monoclinic Co4 Ru3(100) surface in C2/m, no. 12, 4.1 Å film by LDA -> surface energy σ 3.2 J/m2
wurtzite InP in P63mc, (10-10) surface, 10.7 Å film by r²SCAN -> surface energy σ 0.6 J/m2; vs experiment: InP (F-43m): surface energy 0.86 J/m² (single crystal, (110) face, indentation bend fracture)
monoclinic Ge1 Pd1 Pt1 Si1(010) surface in P2₁/m, no. 11, 3.6 Å film by SevenNet-0 (machine-learned potential) -> surface energy σ 1.0 J/m2
tetragonal Au1 In2 Ni3(100) surface in I4mm, no. 107, 7.8 Å film by MACE-MPA-0 (machine-learned potential) -> surface energy σ 1.1 J/m2
orthorhombic Pb1 S2 Sn1(010) surface in Amm2, no. 38, 6.2 Å film by PET-OMat-S (machine-learned potential) -> surface energy σ 0.4 J/m2
hexagonal cadmium selenide(11-20) surface in P6₃/mmc, no. 194, 8.1 Å film by PET-OMat-S (machine-learned potential) -> surface energy σ 0.1 J/m2
rutile GeO2 in P42/mnm, (001) surface, 7.2 Å film by PBE (remark: doubtful: it includes the strain energy of another functional's geometry) -> surface energy σ 2.0 J/m2
trigonal cadmium germanium nitride(11-20) surface in P3m1, no. 156, 8.2 Å film by WC (remark: doubtful: it includes the strain energy of another functional's geometry) -> surface energy σ 0.8 J/m2
trigonal Ga2 N1 P1(11-20) surface in P3m1, no. 156, 3.5 Å film by PET-MAD-S 1.6 (machine-learned potential) -> surface energy σ 0.4 J/m2
β-germanium(IV) nitride(0001) surface in P6₃/m, no. 176, 4.6 Å film by PET-OMat-S (machine-learned potential) -> surface energy σ 2.0 J/m2
orthorhombic ordered Ga₀.₅Al₀.₅As(100) surface in Pmn2₁, no. 31, 8.1 Å film by PBE -> surface energy σ 0.6 J/m2
Y2O2Te in I4/mmm, (100) surface, 7.8 Å film by PBEsol -> surface energy σ 1.2 J/m2
monoclinic cobalt diarsenide(010) surface in P2₁/c, no. 14, 11.6 Å film by PBEsol -> surface energy σ 1.5 J/m2
Mg6S3Te2Se in P31m, (10-10) surface, 12.8 Å film by CHGNet 0.3.0 (machine-learned potential) -> surface energy σ 0.3 J/m2
Al2AsSb in R3m, (11-20) surface, 6.3 Å film by MACE-MPA-0 (machine-learned potential) -> surface energy σ 0.5 J/m2
orthorhombic Br3 Cl3 Cs2 Ga2(110) surface in Fmm2, no. 42, 15.0 Å film by LDA (remark: doubtful: it includes the strain energy of another functional's geometry) -> surface energy σ 0.3 J/m2
rhombohedral In1 N4 Sc1 Y2(11-20) surface in R-3m, no. 166, 8.5 Å film by PET-OMAD-S (machine-learned potential) -> surface energy σ 2.2 J/m2
monoclinic Fe1 Ni4 Pd2(100) surface in C2/m, no. 12, 8.5 Å film by PBEsol -> surface energy σ 2.2 J/m2
monoclinic Al2 Ga2 Ge1 O8(001) surface in C2/m, no. 12, 7.6 Å film by PBEsol -> surface energy σ 1.4 J/m2
fcc copper(111) surface, 10.3 Å film by PBEsol -> surface energy σ 1.7 J/m2; vs experiment: Cu (fcc, Fm-3m): mean surface energy 1.75 J/m²
hexagonal Ga1 Ru3(0001) surface in P6₃/mmc, no. 194, 6.5 Å film by PET-OMAD-S (machine-learned potential) -> surface energy σ 2.0 J/m2
InBAlAs3 in Imm2, (100) surface, 3.8 Å film by revPBE+D3(BJ) (remark: doubtful: it includes the strain energy of another functional's geometry) -> surface energy σ 0.8 J/m2
orthorhombic nickel monosilicide(010) surface in Pmmn, no. 59, 8.2 Å film by vdW-DF2 -> surface energy σ 1.1 J/m2
monoclinic Mo1 W2(100) surface in C2/m, no. 12, 9.5 Å film by PBE -> surface energy σ 3.6 J/m2
NiCu in C2/m, (110) surface, 7.2 Å film by MEAM (force field) -> surface energy σ 1.8 J/m2
orthorhombic ordered InTe₀.₅S₀.₅(100) surface in Pmn2₁, no. 31, 8.4 Å film by PBEsol -> surface energy σ 0.2 J/m2
trigonal Mg2 O3 Zn1(10-10) surface in P-3m1, no. 164, 10.4 Å film by PBE+rVV10L (remark: doubtful: it includes the strain energy of another functional's geometry) -> surface energy σ 2.8 J/m2
monoclinic La1 O6 Sc2 Y1(010) surface in Cm, no. 8, 3.4 Å film by PBEsol (remark: doubtful: it includes the strain energy of another functional's geometry) -> surface energy σ 1.2 J/m2
TiSi in Cmmm, (010) surface, 10.3 Å film by PET-OMat-S (machine-learned potential) -> surface energy σ 1.0 J/m2
orthorhombic iron ditelluride(001) surface, 9.7 Å film by vdW-DF-cx (remark: doubtful: it includes the strain energy of another functional's geometry) -> surface energy σ 1.3 J/m2
rock salt lead(II) selenide(001) surface, 15.4 Å film by PBEsol -> surface energy σ 0.3 J/m2
rhombohedral Cs1 Lu1 S2(11-20) surface in R-3m, no. 166, 6.0 Å film by PBEsol (remark: doubtful: it includes the strain energy of another functional's geometry) -> surface energy σ 0.7 J/m2